Si/Ti-terminated TiSi(210) with one Si atom 5.0 Å below the surface replaced by Ir, axes b < c < a | r2SCAN+rVV10 on rescaled rev-vdW-DF2 geometries (remark: the same calculation in rev-vdW-DF2 missed its lab check on pure metals) | Ir-for-Si substitution energy vs. solid iridium and silicon: 0.70 eV
substitutional Ta on the Ti site 1.3 Å below the Si-terminated C49-TiSi<sub>2</sub>(021) surface, axes a < c < b | rev-vdW-DF2 (remark: this method missed its lab check on pure metals; the real surface would probably be partly covered by its own adatoms) | Ta-for-Ti substitution energy vs. solid tantalum and titanium: 0.52 eV | segregation energy relative to the equivalent site 4.5 Å below the surface (negative if this site is favored): -0.09 eV